We ran r2SCAN on monoclinic C6H2Cl2O4 (P21/c, no. 14) and found that its effective mass of electrons is 3.20 m0. We ran HSE12s on C3H7NO2Se (P212121) and found that its effective mass of electrons is 3.74 m0. We ran rVV10 on monoclinic CI3F3Si (C2/m, no. 12) (at 3 GPa) and found that its effective mass of electrons is 0.92 m0. We ran PBEsol on triclinic C14H18Br2At2N2 (P-1, no. 2) (at 3 GPa) (remark: doubtful) and found that its effective mass of electrons is 3.67 m0. When tetragonal BaSrHf2O6 (P4/mmm, no. 123) is calculated with PBEsol+U, the effective mass of electrons is 0.45 m0. We ran TM on rhombohedral HfTiSnS6 (R-3, no. 148) (ordered R-3 structure with 100% unlike-atom pairs) and found that its effective mass of electrons is 0.82 m0. We ran TASK on trigonal SrSbAsO6 (P-31c, no. 163) and found that its effective mass of electrons is 0.56 m0. We ran r2SCAN+rVV10 on Mg3NiO4 (Cmmm) (remark: doubtful) and found that its effective mass of electrons is 1.85 m0. When monoclinic hafnium(IV) oxide (P21/c, no. 14) is calculated with PBEsol, the effective mass of electrons is 1.26 m0. When tetragonal Pb5CdSe3S3 (P4/mmm, no. 123) is calculated with r2SCAN, the effective mass of electrons is 0.23 m0. When triclinic Au2CdSiSeTe3 (P1, no. 1) is calculated with vdW-DF-cx, the effective mass of electrons is 0.31 m0. When triclinic GaB4As3PSb (P1, no. 1) (at 12 GPa) is calculated with LDA (remark: doubtful), the effective mass of electrons is 0.30 m0. We ran PBEsol on rhombohedral ScWN3 (R3c, no. 161) and found that its effective mass of electrons is 0.56 m0. We ran LAK on tetragonal AlB4N5 (I-4m2, no. 119) (-1.5% biaxial strain parallel to (100), zero out-of-plane strain) and found that its effective mass of electrons is 0.51 m0. When triclinic C22H24S2 (P-1, no. 2) (at 2 GPa) is calculated with LDA (remark: doubtful: the result may owe much to the strain of another method's geometry), the effective mass of electrons is 3.91 m0. We ran vdW-DF on triclinic C11H20N2O3 (P1, no. 1) (remark: doubtful) and found that its effective mass of electrons is 9.33 m0.